NaCl-type PaAs / r2SCAN+rVV10 / volume 24 Å³ per atom
SrAgAuGe (Amm2) / r²SCAN / density 8.22 g/cm³ / energy above competing phases 52 meV/atom / cohesive energy 3.50 eV/atom / states at Fermi level 0.42 per eV per atom
silver orthovanadate (Ag3VO4) (Pmn2_1) / DD-r2SCANH with spin-orbit coupling / calculated band gap 2.7 eV
ScZn2Ga (Cmc21), no spin / r²SCAN / volume 16 Å³ per atom
NiPd5Se (P4/mmm) / r²SCAN (remark: the magnetic order is undecided) / magnetic moment 0.3 μB per atom
Fe3Rh4Cd (Im-3m) / r²SCAN / shear modulus 92 GPa / Young's modulus 239 GPa
Zr2MnRu (Fm-3m) / r²SCAN / bulk modulus 118 GPa
Ni6CrO8 (Fm-3m), start: HSE06 / spin-polarised G₀W₀@HSE06 / margin from the conduction edge up to the lowest empty d level by G0W0 from HSE06 0.00 eV